Task: estimate the rigid-ion Morse (force field) result for BaMgO2 (P4/nmm, #129) (remark: without LO-TO splitting).
Answer: highest phonon wavenumber at q = 0 (without LO–TO splitting) 614 cm-1

Task: estimate the r2SCAN meta-GGA result for InPb2I5 (Fmmm, #69).
Answer: a-axis lattice constant 12.67 Å, lattice parameter b 12.68 Å and lattice parameter c 15.43 Å

Q: What does PET-OMat-S (machine-learned potential) give for a neutral tantalum monovacancy in TiTaRu6 (P4/mmm, #123) (vs. pure elements, 32 atoms/cell)?
A: The formation energy is 3.41 eV.

Task: estimate the OFR2 result for silicon-site bismuth (next to 4 Si and 4 Zr) in ZrSi2 (zirconium disilicide) (C2/c, #15) (site fraction 1/20).
Answer: near-Fermi-level density of states (DOS, window half-width ≈ 0.4 eV) 0.327 states/eV per atom

Q: What does MS1 give for Hf4IrAu (P4/mmm)?
A: The near-Fermi-level density of states (DOS, window half-width ≈ 0.2 eV) is 0.514 states/eV per atom.

Q: What does r2SCAN meta-GGA give for Sr2AgZn (P4/mmm)?
A: The a-axis lattice constant is 3.904 Å, the lattice parameter c is 7.715 Å, the ρ_calc is 4.922 g/cm3, the nearest-neighbor distance averaged over all atoms is 3.360 Å and the minimum atomic pair distance r_min is 3.352 Å.

Q: What does r2SCAN meta-GGA give for Ti substituting for Cu in delafossite CuAlO2 (R-3m) (1 in 13)?
A: The total magnetization of the cell is 3 μB and the highest spin magnetic moment among all atomic sites is 1.218 μB.

Q: What does EAM (force field) give for NiAu6Cu5 (Immm, #71)?
A: The VRH shear modulus G is 32.74 GPa, the E_VRH is 90.20 GPa, the Poisson's ratio from the Hill-averaged bulk and shear moduli is 0.378, the aggregate compressional wave velocity VP is 3.327 km/s, the vt (polycrystal) is 1.476 km/s and the θD from elastic constants is 204.1 K.

Task: estimate the DFT (PBEsol) result for selenium-site chlorine (site 1 of 3) in La6BiSe5 (C2/m, #12) (site fraction 1/15).
Answer: near-Fermi-level density of states (DOS, window half-width ≈ 0.4 eV) 0.590 states/eV per atom

Task: estimate the HSE06 hybrid DFT result for a neutral Si vacancy (site 3 of 5) in Sn3Si5CGe7 (Cm) (48-atom cell, from the pure elements) (remark: doubtful: it includes the strain energy of another functional's geometry).
Answer: formation energy 3.25 eV

Task: estimate the AM05 result for the (110) surface of Mg4ZrAg5 (P4/mmm) (8.9 Å film) (remark: doubtful).
Answer: near-Fermi-level density of states (DOS, window half-width ≈ 0.2 eV) 0.603 states/eV per atom

Q: What does evGW0@PBEsol give for Ge substituting for C in SrMgC2O6 (R-3) (1 in 8)?
A: The theoretical largest eigenvalue gap in the neighborhood of the Fermi level is 7.330 eV and the theoretical electronic gap between occupied and empty levels is 7.330 eV.

Q: What does DFT (PBEsol) give for the (100) surface plane of ZrPdSn (Pnma, #62) (slab thickness = 13.0 Å)?
A: The workfunction is 4.41 eV.

Q: What does HSE06 hybrid DFT give for the (001) surface plane of FePt2 (I4_1/amd, #141) (slab thickness = 11.5 Å) (remark: doubtful: it includes the strain energy of another functional's geometry)?
A: The surface energy σ is 2.15 J/m2.

Q: What does PET-OMAD-S (machine-learned potential) give for a neutral gallium monovacancy (site 1 of 2) in CaGa4 (P-1, #2) (Ga-rich limit, 25-atom supercell)?
A: The formation energy is 0.61 eV.

Task: estimate the r2SCAN meta-GGA result for Al substituting for Ge (site 2 of 2) in SnGe2SiSe8 (P2) (1 in 8) (remark: doubtful: the moment doesn't fit the electron count, so bands are partly filled on this k-mesh).
Answer: total magnetization of the cell 0.826 μB and highest spin magnetic moment among all atomic sites 0.068 μB